Relaxed structures from a DFT study of Zn on Ga's site next to interstitial F in GaN (P63mc)

They can include metastable forms and reference structures, such as a clean host or a free molecule. Learned potentials proposed many of the starting structures, and made any amorphous part.

A periodic cell (FGa149N150Zn), relaxed in r2SCAN:
301
Lattice="15.919 0 0 -7.9595 13.7863 0 0 0 15.5531" pbc="T T T"
Ga -0.005 1.84 0.004
Ga 3.182 1.842 0.005
Ga 6.366 1.843 0.002
Ga 9.548 1.841 0.001
Ga 12.73 1.839 0.001
Ga 1.592 4.596 0
Ga 4.775 4.597 0.001
Ga 7.957 4.598 0.002
Ga 9.545 7.35 0.01
Ga 3.183 7.352 0
Ga 6.365 7.353 0.005
Ga 4.767 10.112 0.004
Ga 7.945 10.115 0.017
Ga -6.379 12.876 0.02
Ga -3.186 12.879 0.016
Ga -0.002 12.87 -0.001
Ga 3.178 12.869 0.001
Ga 6.36 12.87 0.004
N -1.592 4.59 1.949
N 11.142 4.594 1.948
N 0.004 7.349 1.945
N 1.594 10.112 1.948
N 0.002 12.871 1.95
N -0.002 1.836 1.956
N 3.183 1.839 1.957
N 6.367 1.84 1.955
N 9.55 1.84 1.953
N 12.733 1.838 1.953
N 1.593 4.594 1.952
N 4.776 4.596 1.954
N 7.959 4.597 1.955
N -3.183 7.351 1.952
N 3.185 7.352 1.952
N 6.368 7.353 1.957
N 9.55 7.351 1.96
N -4.775 10.109 1.954
N -1.592 10.11 1.952
N 4.774 10.111 1.956
N 7.955 10.113 1.967
N -6.373 12.869 1.968
N -3.185 12.872 1.963
N 3.181 12.869 1.953
N 6.363 12.868 1.956
Ga 1.592 0.92 2.598
Ga 4.776 0.923 2.598
Ga 7.959 0.922 2.592
Ga 11.141 0.92 2.592
Ga 14.324 0.919 2.593
Ga 0.002 3.674 2.589
Ga 3.186 3.676 2.594
Ga 6.369 3.678 2.594
Ga 9.551 3.678 2.592
Ga 12.733 3.675 2.589
Ga -1.587 6.429 2.578
Ga 1.595 6.431 2.59
Ga 4.777 6.433 2.594
Ga 7.959 6.434 2.599
Ga 11.14 6.43 2.586
Ga -3.186 9.191 2.589
Ga 0.005 9.188 2.576
Ga 3.184 9.19 2.59
Ga 6.365 9.191 2.598
Ga 9.552 9.192 2.595
Ga -4.777 11.946 2.595
Ga 1.591 11.949 2.59
Ga 4.773 11.949 2.593
Ga -1.59 11.954 2.583
Ga 7.954 11.95 2.6
N 1.595 0.917 4.549
N 4.778 0.92 4.548
N 7.961 0.922 4.545
N 11.142 0.919 4.544
N 14.326 0.918 4.545
N 0.007 3.669 4.54
N 3.188 3.674 4.546
N 6.371 3.677 4.547
N 9.552 3.676 4.545
N 12.735 3.673 4.541
N -1.576 6.42 4.528
N 1.599 6.429 4.542
N 4.781 6.433 4.546
N 11.139 6.426 4.535
N -3.174 9.185 4.549
N 0.018 9.183 4.525
N 3.189 9.188 4.542
N 6.369 9.19 4.548
N 1.592 11.948 4.542
N 4.774 11.949 4.545
N 7.957 11.95 4.548
N -1.587 11.96 4.53
N 7.963 6.436 4.551
N 9.556 9.193 4.551
N -4.774 11.943 4.55
Ga -3.176 7.324 5.143
Ga -1.564 10.121 5.134
Ga 0.001 1.832 5.182
Ga 3.186 1.837 5.187
Ga 6.369 1.84 5.186
Ga 9.552 1.84 5.183
Ga 12.735 1.836 5.183
Ga -1.586 4.582 5.173
Ga 1.596 4.591 5.182
Ga 4.779 4.595 5.185
Ga 7.962 4.598 5.187
Ga 11.144 4.592 5.183
Ga 0.008 7.348 5.173
Ga 3.19 7.351 5.182
Ga 6.372 7.353 5.189
Ga 9.556 7.355 5.191
Ga -4.773 10.108 5.193
Ga 1.601 10.11 5.176
Ga 4.778 10.111 5.183
Ga 7.96 10.112 5.187
Ga -6.368 12.864 5.187
Ga -3.183 12.867 5.183
Ga 0.003 12.871 5.181
Ga 3.184 12.868 5.183
Ga 6.366 12.867 5.187
N 0.001 1.826 7.132
N 3.187 1.834 7.139
N 6.369 1.84 7.138
N 9.552 1.84 7.136
N 12.733 1.834 7.135
N -1.582 4.569 7.123
N 1.597 4.589 7.135
N 4.78 4.595 7.138
N 7.963 4.598 7.139
N 11.147 4.592 7.137
N -3.162 7.301 7.089
N 0.01 7.347 7.129
N 3.191 7.351 7.135
N 6.375 7.354 7.141
N 9.563 7.357 7.144
N -1.53 10.132 7.076
N 1.608 10.112 7.128
N 4.776 10.113 7.133
N 7.96 10.116 7.132
N -6.368 12.858 7.134
N -3.179 12.865 7.134
N 0.004 12.873 7.136
N 3.181 12.868 7.136
N 6.362 12.867 7.139
N -4.736 10.087 7.164
Ga -3.088 9.152 7.594
Ga 1.594 0.912 7.772
Ga 4.779 0.916 7.782
Ga 7.96 0.924 7.775
Ga 11.141 0.919 7.774
Ga 14.325 0.917 7.776
Ga 0.011 3.66 7.77
Ga 3.191 3.672 7.777
Ga 6.372 3.678 7.778
Ga 9.552 3.678 7.775
Ga 12.738 3.67 7.773
Ga -1.567 6.399 7.757
Ga 1.604 6.426 7.772
Ga 4.784 6.432 7.778
Ga 7.969 6.438 7.786
Ga 11.151 6.433 7.772
Ga 0.026 9.188 7.758
Ga 3.192 9.189 7.771
Ga 6.367 9.194 7.775
Ga 9.547 9.197 7.812
Ga -4.771 11.944 7.795
Ga 1.592 11.949 7.772
Ga 4.772 11.948 7.777
Ga 7.956 11.948 7.78
Ga -1.589 11.953 7.764
N -2.691 8.907 9.538
N 4.784 0.932 9.734
N 7.957 0.924 9.729
N 11.133 0.918 9.728
N 14.316 0.925 9.73
N 1.578 0.96 9.723
N 0.023 3.652 9.722
N 3.193 3.677 9.729
N 6.371 3.679 9.731
N 9.549 3.675 9.728
N 12.735 3.668 9.729
N -1.505 6.326 9.709
N 1.612 6.423 9.725
N 4.78 6.429 9.73
N 7.962 6.425 9.737
N 11.163 6.432 9.731
N 0.025 9.174 9.716
N 3.167 9.184 9.724
N 6.289 9.186 9.725
N 9.347 9.175 9.723
N 1.579 11.947 9.729
N -1.604 11.956 9.725
N 4.756 11.952 9.731
N 7.931 11.967 9.737
N -4.809 12.082 9.709
F -4.189 9.117 9.762
Ga -0.008 1.837 10.373
Ga 3.187 1.843 10.368
Ga 6.367 1.846 10.371
Ga 9.547 1.841 10.369
Ga 12.723 1.833 10.369
Ga -1.562 4.527 10.372
Ga 1.602 4.586 10.366
Ga 4.781 4.595 10.369
Ga 7.959 4.598 10.371
Ga 11.137 4.586 10.365
Ga -3.083 7.156 10.386
Ga 0.026 7.33 10.363
Ga 3.193 7.348 10.367
Ga 6.369 7.352 10.368
Ga 9.548 7.384 10.374
Ga 1.601 10.11 10.368
Ga 4.736 10.115 10.374
Ga 7.841 10.118 10.379
Ga -1.495 10.164 10.406
Ga -6.405 12.937 10.367
Ga -3.209 12.877 10.38
Ga -0.005 12.881 10.368
Ga 3.17 12.871 10.369
Ga 6.344 12.878 10.373
Zn -5.315 10.448 10.609
N -0.009 1.84 12.327
N 3.179 1.841 12.324
N 6.365 1.843 12.325
N 9.547 1.841 12.322
N 12.727 1.839 12.323
N -1.592 4.588 12.325
N 1.59 4.594 12.32
N 4.775 4.597 12.323
N 7.958 4.598 12.324
N 11.142 4.599 12.32
N -3.175 7.35 12.306
N 0 7.352 12.317
N 3.183 7.354 12.321
N 6.365 7.357 12.324
N 9.549 7.36 12.331
N -1.601 10.119 12.327
N 1.58 10.11 12.321
N 4.756 10.114 12.327
N 7.928 10.119 12.339
N -6.382 12.881 12.331
N -3.193 12.875 12.335
N -0.01 12.87 12.321
N 3.172 12.87 12.322
N 6.352 12.873 12.327
N -4.82 10.139 12.463
Ga -3.217 9.204 12.941
Ga 1.585 0.928 12.97
Ga 4.773 0.928 12.965
Ga 7.955 0.924 12.962
Ga 11.136 0.921 12.962
Ga 14.318 0.922 12.965
Ga 0.001 3.674 12.967
Ga 3.184 3.678 12.962
Ga 6.367 3.68 12.964
Ga 9.548 3.68 12.962
Ga 12.73 3.675 12.962
Ga -1.584 6.428 12.968
Ga 1.595 6.431 12.959
Ga 4.776 6.435 12.962
Ga 7.957 6.437 12.961
Ga 11.137 6.439 12.958
Ga -0.007 9.187 12.965
Ga 3.173 9.19 12.965
Ga 6.347 9.193 12.973
Ga 9.52 9.19 13.005
Ga -4.785 11.977 13.015
Ga -1.605 11.962 12.973
Ga 1.582 11.95 12.96
Ga 4.764 11.951 12.965
Ga 7.947 11.956 12.97
N 1.588 0.925 14.922
N 4.774 0.926 14.919
N 7.957 0.922 14.914
N 11.139 0.92 14.915
N 14.322 0.922 14.918
N 0 3.677 14.917
N 3.183 3.678 14.915
N 6.366 3.679 14.916
N 9.549 3.678 14.914
N 12.732 3.677 14.913
N -1.593 6.432 14.914
N 1.591 6.433 14.911
N 4.774 6.435 14.915
N 7.955 6.434 14.916
N 11.141 6.437 14.912
N -3.187 9.189 14.907
N -0.006 9.191 14.913
N 3.177 9.191 14.915
N 6.356 9.192 14.924
N 1.587 11.95 14.912
N 4.769 11.95 14.917
N -1.598 11.952 14.922
N 7.953 11.952 14.925
N 9.529 9.187 14.952
N -4.782 11.97 14.958
Ga 11.141 4.598 15.55
Ga 0.001 7.351 15.549
Ga -4.783 10.112 15.547
Ga -1.594 4.592 15.551
Ga -3.186 7.357 15.551
Ga -1.601 10.109 15.55
Ga 1.588 10.112 15.55

A periodic cell (FGa149N150Zn, charge -1, net moment 1 μB), relaxed in r2SCAN:
301
Lattice="15.919 0 0 -7.9595 13.7863 0 0 0 15.5531" pbc="T T T"
Ga 9.554 1.839 -0.001
Ga -1.528 4.584 0.018
Ga 11.153 4.592 0.003
Ga 0.042 7.303 0.018
Ga 9.557 7.351 0
Ga -4.771 10.105 0
Ga -1.585 10.103 0.003
Ga 4.782 10.115 -0.001
Ga 7.964 10.107 -0.002
Ga 0.001 12.864 -0.001
Ga 6.366 12.859 -0.001
F 0.328 5.325 0.906
N 3.197 1.816 1.948
N -0.003 1.853 1.941
N 4.801 4.594 1.948
N 3.17 7.348 1.941
N 6.369 1.837 1.953
N 9.549 1.838 1.955
N 12.724 1.829 1.956
N -1.675 4.566 2.009
N 7.962 4.599 1.952
N 11.118 4.597 1.958
N -3.189 7.355 1.954
N -0.016 7.439 2.009
N 6.362 7.352 1.953
N 9.547 7.355 1.955
N -4.78 10.112 1.955
N -1.606 10.131 1.958
N 1.594 10.124 1.956
N 4.776 10.11 1.955
N 7.959 10.11 1.953
N -6.37 12.872 1.953
N -3.186 12.863 1.952
N -0.001 12.87 1.955
N 3.184 12.867 1.952
N 6.368 12.866 1.955
N 1.661 4.555 2.476
Ga 1.585 0.931 2.585
Ga 4.784 0.904 2.589
Ga 7.96 0.918 2.591
Ga 11.14 0.914 2.59
Ga 14.325 0.924 2.583
Ga 3.288 3.616 2.627
Ga -0.06 3.674 2.638
Ga 6.384 3.676 2.589
Ga 9.543 3.676 2.593
Ga 12.69 3.663 2.614
Ga -1.589 6.432 2.59
Ga 4.761 6.433 2.585
Ga 7.956 6.436 2.589
Ga 11.142 6.433 2.589
Ga 1.564 6.486 2.638
Ga -3.184 9.191 2.589
Ga -0.012 9.237 2.614
Ga 3.178 9.19 2.583
Ga 6.366 9.19 2.588
Ga 9.55 9.191 2.591
Ga -4.78 11.95 2.589
Ga 4.775 11.948 2.59
Ga 7.959 11.95 2.588
Ga -1.596 11.955 2.593
Ga 1.594 11.953 2.59
N 1.587 0.921 4.545
N 4.777 0.916 4.545
N 7.957 0.92 4.547
N 11.137 0.917 4.546
N 14.321 0.916 4.542
N 6.371 3.677 4.545
N 9.543 3.675 4.548
N 4.771 6.436 4.545
N 7.957 6.434 4.544
N 11.137 6.434 4.546
N -3.187 9.195 4.546
N 3.183 9.197 4.542
N 6.367 9.193 4.543
N 9.549 9.192 4.545
N -4.778 11.95 4.544
N 4.772 11.95 4.544
N 7.957 11.947 4.543
N -1.595 11.956 4.548
N 1.59 11.955 4.546
N -0.035 3.664 4.602
N 3.211 3.66 4.589
N 12.709 3.669 4.569
N -1.598 6.437 4.556
N 1.585 6.47 4.602
N -0.007 9.217 4.569
Ga -0.01 1.83 5.198
Ga 3.183 1.823 5.197
Ga 6.366 1.839 5.184
Ga 9.549 1.838 5.186
Ga 12.728 1.833 5.187
Ga -1.617 4.599 5.197
Ga 1.584 4.6 5.166
Ga 4.788 4.603 5.197
Ga 7.958 4.597 5.186
Ga 11.13 4.597 5.192
Ga -3.189 7.356 5.182
Ga -0.016 7.372 5.197
Ga 3.186 7.365 5.198
Ga 6.366 7.355 5.179
Ga 9.549 7.354 5.183
Ga -4.778 10.111 5.183
Ga -1.601 10.121 5.192
Ga 1.592 10.118 5.187
Ga 4.775 10.113 5.179
Ga 7.958 10.111 5.182
Ga -6.371 12.867 5.179
Ga -3.186 12.867 5.186
Ga -0.002 12.869 5.186
Ga 3.181 12.868 5.185
Ga 6.365 12.867 5.179
N -0.003 1.829 7.147
N 3.184 1.832 7.144
N 6.367 1.838 7.138
N 9.55 1.839 7.14
N 12.73 1.834 7.139
N -1.604 4.598 7.148
N 1.592 4.595 7.131
N 4.782 4.598 7.144
N 7.958 4.597 7.139
N 11.134 4.598 7.143
N -3.193 7.358 7.135
N -0.009 7.362 7.148
N 3.19 7.36 7.147
N 6.371 7.355 7.132
N 9.549 7.354 7.137
N -4.779 10.111 7.137
N -1.599 10.116 7.143
N 1.593 10.116 7.139
N 4.778 10.113 7.132
N 7.959 10.11 7.136
N -6.369 12.863 7.132
N -3.186 12.867 7.139
N -0.001 12.868 7.14
N 3.182 12.868 7.139
N 6.366 12.864 7.132
Ga 1.592 0.912 7.774
Ga 4.778 0.917 7.78
Ga 7.959 0.919 7.779
Ga 11.141 0.918 7.781
Ga 14.32 0.914 7.775
Ga -0.003 3.678 7.765
Ga 3.181 3.677 7.768
Ga 6.37 3.675 7.78
Ga 9.548 3.677 7.782
Ga 12.726 3.674 7.775
Ga -1.601 6.439 7.772
Ga 1.589 6.435 7.765
Ga 4.781 6.437 7.774
Ga 7.959 6.435 7.777
Ga 11.14 6.436 7.78
Ga -3.187 9.192 7.78
Ga -0.002 9.199 7.775
Ga 3.185 9.199 7.775
Ga 6.367 9.192 7.774
Ga 9.55 9.191 7.777
Ga -4.777 11.947 7.777
Ga 4.775 11.948 7.775
Ga 7.958 11.948 7.774
Ga -1.594 11.95 7.782
Ga 1.591 11.95 7.781
N 1.598 0.91 9.718
N 4.78 0.916 9.729
N 7.96 0.919 9.732
N 11.142 0.918 9.733
N 14.318 0.912 9.72
N -0.003 3.673 9.716
N 3.188 3.674 9.719
N 6.372 3.673 9.729
N 9.55 3.675 9.733
N 12.726 3.671 9.722
N -1.6 6.438 9.715
N 1.593 6.437 9.716
N 4.787 6.433 9.718
N 7.962 6.433 9.729
N 11.142 6.433 9.731
N -3.184 9.192 9.731
N 0 9.201 9.722
N 3.185 9.203 9.72
N 6.369 9.191 9.726
N 9.552 9.19 9.729
N -4.774 11.946 9.729
N -1.592 11.949 9.733
N 1.592 11.95 9.733
N 4.775 11.948 9.727
N 7.96 11.947 9.726
Ga -0.001 1.825 10.34
Ga -1.6 4.599 10.347
Ga -0.008 7.358 10.347
Ga 3.195 7.36 10.34
Ga 3.184 1.835 10.359
Ga 6.369 1.837 10.372
Ga 9.552 1.838 10.373
Ga 12.735 1.839 10.373
Ga 1.593 4.595 10.354
Ga 4.778 4.596 10.359
Ga 7.961 4.596 10.372
Ga 11.144 4.594 10.374
Ga -3.184 7.353 10.373
Ga 6.371 7.353 10.369
Ga 9.553 7.352 10.372
Ga -4.774 10.108 10.372
Ga -1.591 10.109 10.374
Ga 1.591 10.109 10.373
Ga 4.777 10.111 10.369
Ga 7.96 10.109 10.369
Ga -6.367 12.864 10.369
Ga -3.183 12.866 10.372
Ga 0 12.867 10.373
Ga 3.184 12.867 10.372
Ga 6.367 12.865 10.369
N 0 1.799 12.271
N 3.187 1.826 12.306
N 6.37 1.837 12.323
N 9.553 1.837 12.324
N 12.738 1.839 12.323
N -1.61 4.604 12.282
N 1.594 4.594 12.3
N 4.788 4.598 12.306
N 7.964 4.595 12.322
N 11.144 4.594 12.324
N -3.185 7.353 12.32
N -0.017 7.364 12.282
N 3.218 7.371 12.271
N 6.377 7.354 12.319
N 9.555 7.352 12.323
N -4.773 10.107 12.323
N -1.59 10.109 12.324
N 1.592 10.107 12.323
N 4.782 10.113 12.318
N 7.963 10.108 12.32
N -6.364 12.858 12.319
N -3.182 12.863 12.322
N 0.001 12.866 12.324
N 3.185 12.866 12.324
N 6.368 12.86 12.318
Ga -0.032 3.644 12.89
Ga 3.2 3.667 12.94
Ga 1.604 6.477 12.89
Ga 1.591 0.916 12.951
Ga 4.776 0.915 12.962
Ga 7.961 0.918 12.965
Ga 11.148 0.92 12.965
Ga 14.33 0.914 12.961
Ga 6.371 3.677 12.962
Ga 9.556 3.676 12.965
Ga 12.745 3.681 12.975
Ga -1.585 6.429 12.961
Ga 4.778 6.436 12.951
Ga 7.964 6.433 12.963
Ga 11.149 6.431 12.965
Ga -3.179 9.187 12.965
Ga 0 9.18 12.975
Ga 3.189 9.19 12.961
Ga 6.37 9.19 12.961
Ga 9.555 9.189 12.962
Ga -4.774 11.944 12.963
Ga -1.59 11.944 12.965
Ga 1.593 11.943 12.965
Ga 4.778 11.947 12.963
Ga 7.961 11.946 12.961
N -0.102 3.556 14.772
N 1.644 6.582 14.772
N 1.599 0.905 14.905
N 4.785 0.904 14.913
N 7.962 0.917 14.916
N 11.143 0.918 14.916
N 14.313 0.888 14.912
N 3.26 3.632 14.883
N 6.385 3.675 14.913
N 9.555 3.676 14.915
N 12.732 3.681 14.923
N -1.595 6.435 14.904
N 4.791 6.435 14.905
N 7.966 6.435 14.915
N 11.144 6.433 14.917
N -3.184 9.19 14.917
N -0.006 9.191 14.923
N 3.203 9.218 14.912
N 6.374 9.191 14.914
N 9.554 9.189 14.914
N -4.774 11.942 14.915
N -1.59 11.945 14.915
N 1.592 11.949 14.916
N 4.777 11.947 14.914
N 7.962 11.942 14.914
Zn 1.589 4.597 15.147
Ga -0.006 1.833 15.521
Ga 3.187 1.837 15.54
Ga 6.368 1.838 15.548
Ga 12.741 1.845 15.549
Ga 4.778 4.593 15.54
Ga 7.967 4.595 15.55
Ga -3.169 7.344 15.548
Ga 3.185 7.36 15.521
Ga 6.371 7.351 15.55
Ga 1.589 10.101 15.549
Ga -6.365 12.865 15.55
Ga -3.18 12.86 15.55
Ga 3.185 12.866 15.55

A periodic cell (FGa149N150Zn, charge -2), relaxed in r2SCAN:
301
Lattice="15.919 0 0 -7.9595 13.7863 0 0 0 15.5531" pbc="T T T"
Ga 3.192 1.79 0.026
Ga 11.142 4.595 0
Ga -3.19 7.35 0.001
Ga -0.039 7.386 0.026
Ga 6.406 7.376 0.033
Ga 9.558 7.353 0.002
Ga -4.779 10.109 0.003
Ga -1.602 10.122 0.003
Ga 7.962 10.117 0.002
Ga -6.374 12.864 0.001
Ga -3.18 12.854 0.003
Ga -0.001 12.867 -0.002
Ga 6.366 12.867 0
N -0.002 1.835 1.953
N 3.184 1.81 1.985
N 6.366 1.835 1.952
N 9.551 1.838 1.953
N 12.733 1.838 1.952
N -1.597 4.597 1.953
N 1.59 4.595 2.028
N 4.779 4.593 1.957
N 7.962 4.597 1.956
N 11.141 4.597 1.957
N -3.191 7.355 1.958
N -0.025 7.369 1.985
N 3.183 7.358 1.957
N 6.389 7.366 1.988
N 9.555 7.355 1.959
N -4.778 10.11 1.959
N -1.6 10.115 1.96
N 1.588 10.112 1.952
N 4.778 10.112 1.956
N 7.962 10.113 1.959
N -6.37 12.861 1.958
N -3.184 12.859 1.96
N -0.002 12.867 1.955
N 3.183 12.868 1.953
N 6.367 12.866 1.956
Ga 1.586 0.918 2.595
Ga 4.776 0.914 2.598
Ga 7.956 0.921 2.587
Ga 11.144 0.92 2.588
Ga 14.33 0.923 2.585
Ga 0.013 3.685 2.581
Ga 3.171 3.678 2.571
Ga 6.36 3.679 2.583
Ga 9.549 3.677 2.589
Ga 12.739 3.679 2.585
Ga -1.597 6.43 2.595
Ga 1.586 6.424 2.571
Ga 4.774 6.433 2.571
Ga 7.965 6.433 2.601
Ga 11.143 6.434 2.594
Ga -3.186 9.19 2.595
Ga -0.005 9.195 2.598
Ga 3.182 9.184 2.583
Ga 6.369 9.198 2.601
Ga 9.55 9.191 2.596
Ga -4.778 11.948 2.595
Ga -1.594 11.948 2.596
Ga 1.591 11.946 2.587
Ga 4.775 11.947 2.589
Ga 7.959 11.949 2.594
N 7.961 0.918 4.543
N 11.141 0.919 4.544
N 14.322 0.916 4.543
N 3.19 3.669 4.548
N 6.372 3.674 4.542
N 9.552 3.675 4.544
N 12.729 3.675 4.543
N 1.588 6.445 4.548
N 4.777 6.435 4.538
N 11.141 6.434 4.55
N 3.183 9.198 4.542
N 7.958 11.947 4.55
N 1.591 11.951 4.543
N 4.774 11.951 4.544
N 1.587 0.914 4.551
N 4.78 0.912 4.552
N -0.013 3.67 4.552
N -1.6 6.433 4.551
N 7.964 6.433 4.553
N -3.187 9.192 4.55
N -0.005 9.199 4.552
N 6.368 9.197 4.553
N 9.55 9.191 4.551
N -4.777 11.947 4.55
N -1.593 11.949 4.551
Ga -0.004 1.838 5.18
Ga 3.183 1.839 5.177
Ga 6.367 1.838 5.18
Ga 9.55 1.838 5.182
Ga 12.734 1.839 5.18
Ga -1.595 4.593 5.18
Ga 1.591 4.596 5.156
Ga 4.773 4.595 5.171
Ga 7.959 4.594 5.181
Ga 11.142 4.594 5.183
Ga -3.185 7.352 5.188
Ga -0.001 7.353 5.177
Ga 3.181 7.352 5.171
Ga 6.364 7.352 5.177
Ga 9.551 7.352 5.19
Ga -4.777 10.11 5.189
Ga -1.594 10.111 5.189
Ga 1.591 10.111 5.18
Ga 4.773 10.112 5.181
Ga 7.958 10.111 5.19
Ga -6.37 12.868 5.188
Ga -3.185 12.866 5.189
Ga 0 12.868 5.184
Ga 3.182 12.868 5.182
Ga 6.365 12.868 5.183
N -0.004 1.831 7.131
N 3.183 1.832 7.131
N 6.368 1.833 7.13
N 9.55 1.838 7.136
N 12.732 1.838 7.134
N -1.601 4.597 7.131
N 1.588 4.594 7.117
N 4.779 4.595 7.125
N 7.963 4.597 7.131
N 11.141 4.596 7.136
N -3.189 7.354 7.14
N -0.007 7.356 7.13
N 3.184 7.357 7.125
N 6.37 7.355 7.129
N 9.551 7.354 7.142
N -4.778 10.11 7.142
N -1.596 10.111 7.141
N 1.587 10.115 7.13
N 4.778 10.114 7.131
N 7.959 10.11 7.142
N -6.369 12.864 7.14
N -3.186 12.865 7.141
N -0.002 12.867 7.137
N 3.182 12.868 7.136
N 6.366 12.866 7.136
Ga 1.591 0.92 7.775
Ga 4.773 0.921 7.776
Ga 7.957 0.919 7.777
Ga 11.142 0.92 7.777
Ga 14.326 0.919 7.776
Ga -0.004 3.675 7.759
Ga 3.18 3.677 7.761
Ga 6.369 3.674 7.763
Ga 9.55 3.677 7.777
Ga 12.734 3.676 7.776
Ga -1.592 6.434 7.775
Ga 1.59 6.431 7.761
Ga 4.774 6.434 7.765
Ga 7.955 6.433 7.777
Ga 11.142 6.433 7.781
Ga -3.186 9.19 7.781
Ga -0.001 9.189 7.776
Ga 3.182 9.195 7.763
Ga 6.364 9.189 7.777
Ga 9.549 9.191 7.782
Ga -4.778 11.948 7.782
Ga -1.593 11.948 7.781
Ga 1.59 11.948 7.777
Ga 4.774 11.948 7.777
Ga 7.957 11.949 7.781
N 1.59 0.917 9.722
N 4.776 0.918 9.725
N 7.961 0.917 9.728
N 11.142 0.919 9.729
N 14.321 0.916 9.725
N -0.019 3.666 9.697
N 3.181 3.674 9.703
N 6.384 3.666 9.701
N 9.553 3.675 9.727
N 12.729 3.674 9.725
N -1.595 6.434 9.722
N 1.588 6.434 9.703
N 4.776 6.435 9.705
N 7.957 6.433 9.727
N 11.141 6.434 9.732
N -3.186 9.191 9.732
N -0.002 9.193 9.725
N 3.182 9.212 9.701
N 6.365 9.19 9.727
N 9.549 9.191 9.733
N -4.778 11.947 9.732
N -1.594 11.948 9.731
N 7.958 11.948 9.732
N 1.59 11.952 9.728
N 4.775 11.951 9.727
Ga 4.784 4.587 10.346
Ga 3.18 7.366 10.346
Ga -0.002 1.84 10.366
Ga 3.181 1.847 10.371
Ga 6.366 1.839 10.369
Ga 9.55 1.839 10.371
Ga 12.735 1.839 10.371
Ga -1.592 4.594 10.366
Ga 1.577 4.588 10.353
Ga 7.956 4.593 10.369
Ga 11.143 4.594 10.372
Ga 0.006 7.347 10.371
Ga 6.356 7.347 10.375
Ga -3.182 7.35 10.374
Ga 9.546 7.35 10.374
Ga -4.777 10.11 10.375
Ga -1.591 10.108 10.373
Ga 1.591 10.109 10.369
Ga 4.772 10.11 10.369
Ga 7.954 10.108 10.374
Ga -6.369 12.872 10.374
Ga -3.186 12.871 10.373
Ga -0.001 12.867 10.372
Ga 3.182 12.867 10.371
Ga 6.365 12.869 10.372
N 4.846 4.557 12.248
N 3.185 7.435 12.248
N -0.01 1.816 12.309
N 3.182 1.823 12.309
N 6.375 1.821 12.319
N 9.552 1.837 12.323
N 12.733 1.838 12.322
N -1.617 4.599 12.309
N 1.519 4.554 12.254
N 7.978 4.596 12.318
N 11.141 4.596 12.322
N -3.19 7.355 12.323
N -0.015 7.36 12.309
N 6.372 7.356 12.321
N 9.55 7.354 12.324
N -4.778 10.109 12.325
N -1.597 10.112 12.321
N 1.58 10.126 12.319
N 4.784 10.127 12.318
N 7.959 10.11 12.324
N -6.37 12.863 12.323
N -3.186 12.863 12.321
N -0.002 12.867 12.323
N 3.182 12.87 12.323
N 6.366 12.866 12.322
Ga 6.376 3.67 12.949
Ga 3.182 9.203 12.949
Ga 1.593 0.926 12.964
Ga 4.767 0.923 12.967
Ga 7.958 0.916 12.964
Ga 11.144 0.92 12.963
Ga 14.329 0.918 12.966
Ga -0.017 3.668 12.96
Ga 3.182 3.693 12.992
Ga 9.554 3.678 12.964
Ga 12.734 3.68 12.966
Ga -1.586 6.433 12.964
Ga 1.604 6.425 12.992
Ga 4.747 6.418 12.971
Ga 7.951 6.434 12.965
Ga 11.142 6.434 12.962
Ga -3.184 9.19 12.964
Ga -0.002 9.183 12.967
Ga 6.363 9.185 12.965
Ga 9.548 9.19 12.963
Ga -4.778 11.95 12.964
Ga -1.595 11.947 12.962
Ga 1.588 11.95 12.964
Ga 7.958 11.948 12.962
Ga 4.777 11.951 12.964
F 3.182 5.515 13.737
N 1.584 0.895 14.917
N 4.795 0.877 14.917
N 7.962 0.918 14.917
N 11.142 0.919 14.916
N 14.32 0.906 14.917
N -0.062 3.642 14.881
N 6.386 3.675 14.907
N 9.552 3.677 14.917
N 12.719 3.678 14.917
N -1.618 6.44 14.917
N 7.982 6.439 14.919
N 11.14 6.434 14.915
N -3.191 9.193 14.918
N -0.028 9.23 14.917
N 3.191 9.209 14.907
N 6.382 9.209 14.919
N 9.552 9.192 14.918
N -4.778 11.942 14.918
N -1.592 11.949 14.914
N 7.957 11.947 14.915
N 1.591 11.952 14.917
N 4.775 11.95 14.917
N 3.255 3.529 14.95
N 4.867 6.488 14.985
N 1.499 6.57 14.95
Ga 6.358 1.843 15.544
Ga 12.74 1.842 15.547
Ga 0.004 1.857 15.541
Ga -1.575 4.591 15.541
Zn 1.607 4.605 15.54
Ga 4.749 4.591 15.533
Ga 7.955 4.598 15.549
Ga 3.166 7.333 15.533
Ga 1.59 10.101 15.544
Ga 4.775 10.106 15.549
Ga 9.55 1.84 15.55
Ga 3.184 12.867 15.55
